Simulation summary

1. LaSc<sub>2</sub>Ga<sub>2</sub> in I4/mmm, (100) surface, 4.4 Å thick film: LDA calculated bandgap energy 0.0 eV
2. Nb<sub>7</sub>Pt in R-3m, palladium dopant on a platinum site (Pd<sub>Pt</sub>), sublattice concentration 1/4: r2SCAN-L near-Fermi-level density of states (DOS, window half-width ≈ 0.4 eV) 0.869 states/eV per atom
3. ordered Hg<sub>0.375</sub>Zn<sub>0.625</sub>S<sub>0.625</sub>Se<sub>0.375</sub> in P3m1: r2SCAN length of lattice vector a 3.989 angstrom, cell parameter along the c axis 26.69 angstrom
4. Li<sub>4</sub>CdP<sub>2</sub> in R-3m, neutral antisite lithium on the cadmium sublattice (Li<sub>Cd</sub>), simulation box of 28 atoms: PBEsol calculated largest E<sub>g</sub> near the Fermi energy 0.685 eV, calculated ε(lowest unoccupied) − ε(highest occupied) 0.000 eV
5. V4W3 in I4/mmm, (001) surface, 10.6 Å film: HSE06 (remark: doubtful: it includes the strain energy of another functional's geometry) surface formation energy 4.0 J/m²
6. La<sub>4</sub>RuAu in C2/c: r2SCAN near-Fermi-level density of states (DOS, window half-width ≈ 0.4 eV) 0.993 states/eV per atom
7. Ti<sub>2</sub>AlC MAX phase, silicon dopant on a titanium site (Si<sub>Ti</sub>), sublattice concentration 1/16: optB88-vdW near-Fermi-level density of states (DOS, window half-width ≈ 0.4 eV) 0.417 states/eV per atom
8. NaMnCl3 in R-3, neutral Na vacancy, 30-atom cell, from the pure elements: AM05 (remark: doubtful: it includes the strain energy of another functional's geometry) E<sub>f</sub> 3.2 eV
9. Y<sub>2</sub>Sc<sub>5</sub>N<sub>7</sub> in C2/m, (100) surface, 10.2 Å thick film: PBEsol surface formation energy 1.4 J/m²
10. MgLa<sub>2</sub>SnO<sub>6</sub> in R-3, hafnium dopant on a lanthanum site (Hf<sub>La</sub>), sublattice concentration 1/6: DD-RSH-CAM calculated largest E<sub>g</sub> near the Fermi energy 2.678 eV, calculated ε(lowest unoccupied) − ε(highest occupied) 1.972 eV, total spin magnetic moment of the cell 1 μB, max. atomic spin moment m<sub>s</sub> 0.370 μB
11. cubic palladium diselenide, manganese dopant on a palladium site (Mn<sub>Pd</sub>), sublattice concentration 1/8: HSE06 near-Fermi-level density of states (DOS, window half-width ≈ 0.4 eV) 0.442 states/eV per atom
12. Ti<sub>4</sub>GeC<sub>2</sub>Bi in P-6m2, neutral antisite bismuth on the titanium sublattice (Bi<sub>Ti</sub>) (site 2 of 2), simulation box of 32 atoms: WC near-Fermi-level density of states (DOS, window half-width ≈ 0.4 eV) 0.602 states/eV per atom
13. MgSc<sub>3</sub>Ir<sub>2</sub> in P4/mmm, (110) surface, 4.4 Å thick film: HSE06 workfunction 3.5 eV
14. RbCrVCl<sub>6</sub> in P312, (11-20) surface, 6.2 Å thick film: LDA total magnetic moment per atom 0.7 Bohr magnetons per atom
15. Pt<sub>3</sub>AgAuCu<sub>2</sub> in P1: r2SCAN volumetric mass density 16.26 g/cc, nearest-neighbor distance averaged over all atoms 2.648 angstrom, average distance d<sub>avg</sub> from Ag to the 12 nearest atoms 2.789 angstrom, average distance d<sub>avg</sub> from Au to the 12 nearest atoms 2.790 angstrom
16. KTbS<sub>2</sub> in R-3m, strontium dopant on a terbium site (Sr<sub>Tb</sub>), sublattice concentration 1/7: HSE06 (remark: doubtful) calculated largest E<sub>g</sub> near the Fermi energy 3.127 eV
17. Ru2PtNiAl4 in P4mm, (110) surface, 4.3 Å film: HSE06 (remark: doubtful: it includes the strain energy of another functional's geometry) surface formation energy 2.1 J/m²
18. Fr<sub>2</sub>VBr<sub>6</sub> in Fm-3m, gallium dopant on a vanadium site (Ga<sub>V</sub>), sublattice concentration 1/4: r2SCAN (remark: doubtful: the cells may be in different spin or electronic states, so their differences needn't come from the stated change) ΔE<sub>sub</sub> 1.2 eV
19. ScSbTe3 in Pnma: PBEsol formation energy -0.6 eV/atom
20. SrLaAuIn in F-43m: HSE12s near-Fermi-level density of states (DOS, window half-width ≈ 0.4 eV) 0.581 states/eV per atom
21. Zr2Cu2Ga3 in P21/m: r2SCAN length of lattice vector a 4.035 angstrom, cell parameter along the b axis 6.500 angstrom, cell parameter along the c axis 8.942 angstrom
22. Au<sub>2</sub>Zn<sub>2</sub>Al, slab cut parallel to the (010) plane, thickness ≈ 14 Å, indices referred to the ordered cell: WC calculated bandgap energy 0.0 eV
23. TiNiCuZn in F-43m, iron dopant on a copper site (Fe<sub>Cu</sub>), sublattice concentration 1/8: r2SCAN near-Fermi-level density of states (DOS, window half-width ≈ 0.4 eV) 0.628 states/eV per atom
24. ordered Cs<sub>2</sub>S<sub>0.5</sub>Te<sub>0.25</sub>Se<sub>0.25</sub> in C2/m: MACE-MPA-0 (machine-learned potential) shear modulus (VRH average) 6.97 GPa, Hill Young's modulus E<sub>H</sub> 18.26 GPa, largest normal-mode wavenumber at the simulation cell's Brillouin-zone center 117.4 1/cm, energy relative to the composition-weighted average of Cs<sub>4</sub>SSe and Cs<sub>4</sub>STe in their R-3m forms 0.945 meV atom⁻¹, ν (Hill average) 0.309, longitudinal sound velocity v<sub>l</sub> (polycrystalline) 2.631 km/s